Simulation summary

Calculations on the gas-phase reaction InCl2(Me-amd) → InCl2 + Me-amd (Me-amd: N,N'-dimethylacetamidinato) with ωB97M-V//PBE0-D3(BJ) (remark: not checked against measurements) yield a bond dissociation energy at 298 K (as an enthalpy) of 341.6 kJ/mol, a reaction free energy at 298 K and 1 bar of 288 kJ/mol, a reaction free energy at 500 K and 1 bar of 249 kJ/mol and a reaction free energy at 700 K and 1 bar of 209 kJ/mol.

With scalar-relativistic r2SCAN, we obtain for a free pair of neutral zinc and cesium atoms (energies in the center-of-mass system, collision at zero impact parameter, lowest state found) (remark: not checked against measurements) a closest-approach distance at 1 eV of 2.629 Å, a closest-approach distance at 3 eV of 2.202 Å, a closest-approach distance at 10 eV of 1.781 Å, a closest-approach distance at 30 eV of 1.452 Å, a closest-approach distance at 100 eV of 1.133 Å and a closest-approach distance at 300 eV of 0.889 Å.

Calculations on the reaction CH₃CH₂CH₂(a) → CH₃CH₂CH(a) + H(a) on Al-terminated γ-TiAl(110) with RPBE//rev-vdW-DF2 yield an E_a from the adsorbed reactant of 1.26 eV.

Calculations on the reaction Hf(MeCp)2Me(OMe) → C14H19HfO* + H* (by C-H scission; Hf(MeCp)2Me(OMe) = methoxo(methyl)bis(methylcyclopentadienyl)hafnium) at a full inhibitor layer of (dimethylamino)trimethylsilane (bound by SiMe3(NMe2) → SiC5H14N* + ½ H2; 1.9 per nm²), less one molecule per cell, on clean (0001) facet of Ru (1.57 nm² surface unit cell) with r2SCAN+rVV10 (remark: an unconfirmed saddle; other bonds change too; the inhibitors move aside, over an unknown barrier) yield a TS bond length of the reacting C–H pair of 1.44 Å, a TS bond length of the reacting H–Ru pair of 1.66 Å and a TS bond length of the reacting C–Ru pair of 2.08 Å.

With HISS, we obtain for a single O₂ molecule in an interstitial position in amorphous InGaZnO₄ (cavity-adjacent position occupied in the 0 charge state by spin-triplet O₂, both O atoms uncoordinated by metal) (remark: a learned potential made the glass; not checked against measurements, and a related check on crystals missed; one site in one model; includes a lasting rearrangement of the glass) an E_CBM - E(0/2-) of 1.01 eV and an E_CBM - E(0/-) of 1.43 eV.

With detailed balance with unit sticking on rev-vdW-DF2, we obtain for EtCpH adsorbed on Al/Co-terminated CoAl(110) (EtCpH: 1-ethylcyclopentadiene) (remark: this method missed its lab check on binding energies) a log10 k_des (s⁻¹) at 200 °C of -1.9, a log10 k_des (s⁻¹) at 300 °C of 1.8 and a log10 k_des (s⁻¹) at 400 °C of 4.4.

Calculations on the Si-terminated IrSi(011) slab with Mo substituted at one Si site 4.5 Å below the surface (c > a > b cell setting) with r2SCAN+rVV10 on rescaled rev-vdW-DF2 geometries (remark: the same calculation in rev-vdW-DF2 missed its lab check on pure metals; a whole plane shifted sideways, so it may depend on the slab's size) yield a substitution energy of Mo for Si relative to bulk Mo and bulk Si of 2.26 eV.

With r2SCAN+rVV10, we obtain for MeOH adsorbed on Si(111), with one H on each top Si atom (intact molecule, surface coverage 0.87 nm^-2) a minimum nonbonded H(ads)···H(surf) distance of 2.07 Å, a largest change in d(C–H) from the free to the adsorbed molecule of 0.002 Å, a largest change in d(O–H) from the free to the adsorbed molecule of 0.002 Å and a largest change in d(C–O) from the free to the adsorbed molecule of 0.001 Å.

Calculations on the elementary step MoCl₂* → MoCl* + Cl* on N-covered Mo(110) with 7.1 preadsorbed N atoms per nm² (1.12 nm² surface supercell) with optB88-vdW//rev-vdW-DF2 (remark: the same calculation in rev-vdW-DF2 missed its lab check on clean surfaces' barriers; the saddle has no imaginary mode on a rigid slab; the layer rearranges into a higher form than its reference, and a lower one may exist) yield a difference in gas-referenced transition-state energy between the covered and clean surfaces (covered − clean) of 0.32 eV.

Calculations on interstitial Rh in monoclinic HfO2 in P21/c (net spin 1 μB at charge 0 and 0 μB at charge -1) with HISS (remark: one charge is never the lowest (negative U); a lower electronic state was found; one vibration describes it poorly; the host also self-traps holes; such barriers missed their lab check, and real ones can be far lower) yield a Marcus barrier for valence-band hole capture by the -1 charge state of 1.56 eV.

Calculations on the third transition state in the aqueous cleavage of the Si-N bond of Si(NH2)3-NH2 (a cluster model of silicon nitride) by HF2⁻ with NH4⁺ (3 further explicit waters, etchant at 1 mol/L, its parts already together, associative path; at this point: Si-N breaks) with ωB97M-V/SMD//B3LYP-D4 yield a Wiberg bond index of the Si–N bond to the leaving group of 0.06, an IAO partial charge of the central Si of 1.89 e and a leaving-nitrogen IAO charge of -0.88 e.

Calculations on Al–amidinate cleavage in adsorbed [MeC(NMe)2]AlCl yielding surface-bound AlCl and MeC(NMe)2 fragments on Al/Ir-terminated IrAl(110) (Me-amd: N,N'-dimethylacetamidinate) with RPBE//rev-vdW-DF2 (remark: this method puts whole depositions too far uphill) yield a ΔE_r (each adsorbed species calculated separately) of -0.05 eV.

With r2SCAN, we obtain for a pair made of a substitutional oxygen impurity at the sulfur site and a substitutional tungsten impurity at the molybdenum site in molybdenite (molybdenum disulfide) in P6₃/mmc, hexagonal (2H phase, experimental lattice parameters, 0 charge state, Cs symmetry) an O-W bond distance at the defect site of 2.038 Å and a net integrated spin magnetization of 0 μ_B.

With LAK on r2SCAN geometries, we obtain for a Zn atom (bonded to 4 O; 2.93 Å from the defect) at interstitial H (charge +1; as a hydroxyl; nearest metals Ga at 2.4 Å, Zn at 2.5 Å, Zn at 2.8 Å, Zn at 2.9 Å and Zn at 2.9 Å) in amorphous mixed oxide of indium, gallium and zinc in the atomic proportions 1:3:2 (remark: such values missed their lab check; a learned potential made the glass) a ⁶⁷Zn quadrupole coupling C_Q (eQV_zz/h) of -18.0 MHz.

Calculations on the reaction Al(C2H5)3Cl* + RuCl3* → Al(C2H5)2Cl* + Ru(C2H5)Cl3* on Al-terminated RuAl(100) with RPBE//rev-vdW-DF2 (remark: a pose with a barely broken bond is lower; a bond is so stretched that an adsorbate may be little more than its pieces; close to its periodic image, so may depend on the cell's size; the barrier may be far too high, as the path may not begin at the reactant's lowest pose; only an estimate, as no saddle converged) yield an activation barrier from reactants adsorbed at infinite separation of 1.82 eV.

Calculations on an isolated pair of neutral F and Pt atoms (lowest electronic state found, relative to the separate atoms) with scalar-relativistic Hartree-Fock (remark: not checked against measurements; lacks spin-orbit coupling, which matters here) yield a pair potential V(r) at r = 0.8 Å of 187.7 eV, a pair potential V(r) at r = 0.9 Å of 113.7 eV, a pair potential V(r) at r = 1 Å of 69.09 eV, a pair potential V(r) at r = 1.1 Å of 41.12 eV, a pair potential V(r) at r = 1.2 Å of 23.58 eV and a pair potential V(r) at r = 1.3 Å of 12.79 eV.

Calculations on the gas-phase reaction Mo(Me-amd)3 + NH3 → Mo(NH2)(Me-amd)2 + HMe-amd (Me-amd: N,N'-dimethylacetamidinato) with PBE0-D3(BJ) (remark: not checked against measurements; a ground state's spin is unsure) yield a ΔH_rxn at 298 K of 95.9 kJ/mol and a reaction entropy ΔS_r (298 K, 1 bar) of 37 J/(mol K).

With r2SCAN+rVV10, we obtain for wurtzite AlN with Ca on 8.33% of the cation sites and Si on 8.33% of the cation sites ((0001) film at 0% biaxial strain, one quasi-random Al40Ca4Si4N48 cell, single domain) (remark: this method missed its lab check) a piezoelectric strain coefficient d33,f of a clamped thin film, normal to the film plane of 4.56 pm/V.

With ωB97M-V/C-PCM//B3LYP-D4, we obtain for the scission of the Si-N bond of Si(NH₂)F₂-N(SiH₃)₂ (a Si3N4 model cluster) by OH⁻ in aqueous solution (plus 3 explicit H2O, etchant conc. 1 M, proceeding associatively on a path other than the lowest found) (remark: this method missed its lab check; ωB97M-V's Si-N barriers are far below those from measured etch rates) a ΔG‡ at 25 °C (maximum rise in G from the reactants or any prior minimum) of 71.7 kJ/mol.

With CCSD(T)//ωB97X-D3(BJ), we obtain for dissociative electron capture by gaseous BCl(PH₃) to form the BCl⁻ anion and neutral PH₃ (remark: not checked against measurements; a ground state's spin is unsure; the neutral has a lower form) a thermochemical threshold at 0 K of 0.13 eV.

Calculations on a substitutional fluorine impurity at the nitrogen site in α-gallium nitride (spin-polarized, total moment 0 μB at charge state +2 and 1 μB at charge state +1) with HSE06 (remark: one charge is never the lowest (negative U); such energies were too low in their lab check) yield a vertical absorption energy for exciting an electron from the defect at charge +1 to the conduction band of 1.53 eV and a vertical optical emission energy, defect to valence band, charge +1 before capture of 1.68 eV.

With ωB97M-V//ωB97X-D3(BJ), we obtain for the electron-induced dipolar dissociation of gaseous RhOBr into Br⁻ and RhO⁺ (remark: not checked against measurements) a thermochemical threshold at 0 K of 8.01 eV.

Calculations on the aqueous reaction Si(OH)₃-N(SiH₃)₂ + HF + H₃O⁺ (Si–N cleavage, silicon nitride cluster model) (3 extra explicit H2O, [preassociated etchant] = 1 M, associative mechanism) with DLPNO-CCSD(T)/CBS//B3LYP-D4 plus ωB97M-V/SMD solvation (remark: this method missed its lab check) yield a ΔG of the reactant complex vs. separated reactants (25 °C) of 28.3 kJ/mol, a Gibbs energy change at 25 °C on going from the separated reactants to transition state 1 (Si-F formation accompanied by 2 H transfers) of 59.2 kJ/mol, a Gibbs free energy change for forming the intermediate adduct from the separated reactants at 25 °C of 5.8 kJ/mol, a G(TS2) − G(separated reactants) for the Si–N bond-breaking step at 25 °C of 14.6 kJ/mol and a ΔG(separated reactants → product complex) at 25 °C of -39.6 kJ/mol.

With HSE06 (partly with r2SCAN force constants) + T-matrix, we obtain for a substitutional indium impurity at the aluminum site in B3 aluminum antimonide (electrically neutral) (remark: not checked against measurements) a frequency of resonant phonon scattering of 1.5 THz.